[r2SCAN meta-GGA] CuMgF5 in Immm: V/N = 12.0 Å³/atom
[r2SCAN+rVV10] Br in Cmce: elastic stiffness C11 = 20.5 GPa, elastic stiffness C12 = 6.2 GPa, elastic stiffness C13 = 1.1 GPa, elastic stiffness C22 = 24.0 GPa, elastic stiffness C23 = 21.8 GPa, elastic stiffness C33 = 44.0 GPa
[r2SCAN+rVV10] PdNaCsAs2 in Cmcm: magnitude of e²qQ/h at the Na site = 1.21 MHz, highest Na NQR frequency = 0.696 MHz, principal component of the electric field gradient at the arsenic site = 14.0 ×10²¹ V/m², EFG asymmetry parameter η at the As site = 0.23, magnitude of e²qQ/h at the As site = 105 MHz, highest As NQR frequency = 53.0 MHz
[r2SCAN meta-GGA] V5CrGa2 in I4/mmm: avg. Bader vol. (V) = 11.9 Å^3, avg. Bader vol. (Cr) = 13.7 Å^3, avg. Bader vol. (Ga) = 16.8 Å^3